Computed values

1. amorphous SiO2 film surface with an areal OH density of 4.1/nm², reaction O-H* + Hf(NMe2)4 → O-Hf(NMe2)3* + HNMe2 (Hf(NMe2)4 = tetrakis(dimethylamido)hafnium) at a full inhibitor layer of pivalic acid (bound by tBuCOOH + OH* → C5H9O2* + H2O; 2.8 per nm²), less one molecule per cell,, 1.45 nm² cell: r²SCAN+rVV10 (remark: not checked against measurements; one patch of a glass that a learned potential made; the slab has a lower form) adsorbed-product state energy with respect to the isolated reactants -2.07 eV, energy of the separated products relative to the separated reactants -1.31 eV
2. amorphous Si3N4 surface with 4.3 NH2 nm⁻² and 4.3 NH nm⁻², reaction Mo(CO)6 → MoC6O6(NH2)* (in which the surface's Si-N bond parts, with what it took from the surface in brackets) at a full inhibitor layer of methanesulfonic acid (bound by MeSO3H + NH2* → CH3SO3* + NH3; 3.4 per nm²), 1.16 nm² cell: HSE06-D3(BJ)//r²SCAN+rVV10 (remark: not checked against measurements; its edge-sharing tetrahedra may be unusually reactive; one patch of a glass that a learned potential made; the slab has a lower form) adsorbed-product state energy with respect to the isolated reactants 0.25 eV
3. elementary step Ti(NH2)Cl4* → Ti(NH2)Cl3* + Cl* at the N/Ti-terminated (100) surface of TiN: RPBE//rev-vdW-DF2 (remark: this method puts whole depositions too far uphill) reaction energy at infinite separation of the adsorbed species -0.72 eV
4. the reaction SiClN(C(CH3)(NCH(CH3)2))(CH(CH3)2)* → SiN(C(CH3)(NCH(CH3)2))(CH(CH3)2)* + Cl* on Ni/Si-terminated NiSi(111): rev-vdW-DF2 (remark: not checked against measurements; the surface itself rearranges) reaction energy at infinite separation of the adsorbed species -0.84 eV
5. the reaction cyclo[C(CHCH3)CHCH(O)CHCH]* + O* → cyclo[C(CCH3)CHCH(O)CHCH]* + OH* on Ru(10-11): RPBE//rev-vdW-DF2 (remark: not checked against measurements) reaction energy at infinite separation of the adsorbed species 0.40 eV
6. dehydrogenation of NH3* to NH2* by adsorbed N,N'-dimethylacetamidinate to form the adsorbed amidine on Ir(111), HMe-amd: N,N'-dimethylacetamidine, Me-amd: N,N'-dimethylacetamidinate: rev-vdW-DF2 (remark: not checked against measurements) reaction energy at infinite separation of the adsorbed species 0.44 eV
7. the reaction CH3N(CH3)CH2CHN(CH3)CH3* → CH3N(CH3)CH2CH* + N(CH3)2* on Si-terminated CoSi2(111): optB88-vdW//rev-vdW-DF2 (remark: not checked against measurements) reaction energy at infinite separation of the adsorbed species -0.98 eV
8. hydroxylated monoclinic HfO2(-111), with 2.3 terminal OH and 2.3 bridging OH per nm², reaction O-H* + O-Hf(NMe2)3* → (O)2Hf(NMe2)2* + HNMe2 (later ligand exchange; following O-H* + Hf(NMe2)4 → O-Hf(NMe2)3* + HNMe2; the grafted Hf is bonded to two O of the surface), 1.31 nm² cell: HSE06-D3(BJ)//r²SCAN+rVV10 (remark: not checked against measurements) ΔE_rxn (separated products) 1.84 eV, best-site reaction energy, products separated 1.18 eV, ΔE_rxn (adsorbed products, before desorption) 0.74 eV, desorption energy E_des (gaseous product) 1.10 eV
9. the reaction CH3C(C)(CH2)NH2* → CH3C(C)CH2* + NH2* on Mo/N-terminated β-Mo2N(001): r²SCAN+rVV10//rev-vdW-DF2 (remark: not checked against measurements) reaction energy at infinite separation of the adsorbed species -0.58 eV
10. the reaction CH2CH* → CH2* + CH* on Al-terminated θ-CuAl2(001): r²SCAN+rVV10//rev-vdW-DF2 (remark: not checked against measurements) reaction energy at infinite separation of the adsorbed species -0.52 eV
11. the reaction Sc(N(CH3)2)2* + H* → Sc(N(CH3)2)* + HN(CH3)2* on Al/Sc-terminated Al3Sc(111): RPBE//rev-vdW-DF2 (remark: this method puts whole depositions too far uphill) reaction energy at infinite separation of the adsorbed species 0.45 eV
12. bare (110) face of tungsten, reaction Hf(OtBu)4 → C16H35HfO4* + H* (by C-H scission; Hf(OtBu)4 = tetrakis(tert-butoxo)hafnium) at a full inhibitor layer of acetic acid (bound by AcOH → C2H3O2* + ½ H2; 7.4 per nm²), less one molecule per cell,, 1.48 nm² cell: rev-vdW-DF2//r²SCAN+rVV10 (remark: not checked against measurements) adsorbed-product state energy with respect to the isolated reactants 2.83 eV
13. Si(100)-(2×1), with one H on each dimer atom, reaction Si-H* + Si2Cl6 → Si-Cl* + SiH(SiCl3)Cl2, 1.18 nm² cell: rev-vdW-DF2//r²SCAN+rVV10 (remark: not checked against measurements) adsorbed-product state energy with respect to the isolated reactants -0.38 eV, energy of the separated products relative to the separated reactants -0.01 eV, desorption energy E_des of the gas-phase product 0.37 eV
14. reaction Rh(Cp)* + O* → Rh* + cyclo[CH(O)CHCHCHCH]* on Rh(211): RPBE//rev-vdW-DF2 (remark: this method puts whole depositions too far uphill) reaction energy at infinite separation of the adsorbed species 1.07 eV
15. surface reaction (CH3)3CNH2_ads → CH3C(CH2)(CH3)NH2_ads + H_ads on single-crystal Ni(111): rev-vdW-DF2 (remark: not checked against measurements) reaction energy at infinite separation of the adsorbed species 0.15 eV
16. surface step N2H4* + Cl* → NH2NH* + HCl* on the (321) face of molybdenum: rev-vdW-DF2 (remark: not checked against measurements) reaction energy at infinite separation of the adsorbed species 1.64 eV
17. otherwise hydrogen-covered silicon (001)-(2×1) surface, reaction Cl* + H* → HCl(g) (recombinative desorption) at the two atoms of one dimer (Si-Cl and Ge-H), 2.36 nm² cell: r²SCAN+rVV10 (remark: not checked against measurements) ΔE_rxn (separated products) 2.70 eV
18. amorphous Al2O3 film surface with an areal OH density of 7.2/nm², reaction O-H* + GeH4 → O-GeH3* + H2, 1.11 nm² cell: ωB97M-V//r²SCAN+rVV10 (remark: not checked against measurements; one patch of a glass that a learned potential made; other bonds change too; the slab has a lower form) adsorbed-product state energy with respect to the isolated reactants -0.27 eV, energy of the separated products relative to the separated reactants -0.18 eV, desorption energy E_des of the gas-phase product 0.10 eV
19. bond scission of adsorbed Ti(CH3)2 that gives Ti(CH3)* and CH3* on Si-terminated C54-type TiSi2(111): optB88-vdW//rev-vdW-DF2 (remark: this method puts whole depositions too far uphill) reaction energy at infinite separation of the adsorbed species -0.30 eV
20. bare Cu(111), reaction RuCp2 → Ru(C5H5)* + C5H5* (RuCp2 = bis(cyclopentadienyl)ruthenium), 0.88 nm² cell: r²SCAN+rVV10 (remark: not checked against measurements) adsorbed-product state energy with respect to the isolated reactants -0.65 eV
21. reaction TaH2Cp2* → TaH2(Cp)* + (Cp)* on Si-terminated TaSi2(10-12): optB88-vdW//rev-vdW-DF2 (remark: this method puts whole depositions too far uphill; the surface itself rearranges) reaction energy at infinite separation of the adsorbed species -0.68 eV
22. clean TiO2-terminated (001) surface of tetragonal SrTiO3, etch step *TiF + HF(g) → *TiF-F + H (on 1 O) (HF splitting its H-F bond; once the site has reacted with 1 HF), 1.21 nm² cell: ωB97M-V//r²SCAN+rVV10 (remark: not checked against measurements; a surface atom is also pulled from its site) energy of the product relative to the separated reactants -0.83 eV
23. the reaction H2* → 2 H* on Si-terminated NiSi2(111): RPBE//rev-vdW-DF2 (remark: not checked against measurements) reaction energy at infinite separation of the adsorbed species -0.45 eV
24. AlN(10-10), with one NH2 on each top Al and one H on each top N, reaction N-H* + N-AlCl2* → (N)2AlCl* + HCl (later ligand exchange; following N-H* + AlCl3 → N-AlCl2* + HCl; the grafted Al is bonded to one N and two NH2 of the surface), 0.93 nm² cell: HSE06-D3(BJ)//r²SCAN+rVV10 (remark: not checked against measurements; may be largely strain; other bonds change too) ΔE_rxn (separated products) 3.25 eV, ΔE_rxn (adsorbed products, before desorption) 1.58 eV, desorption energy E_des (gaseous product) 1.67 eV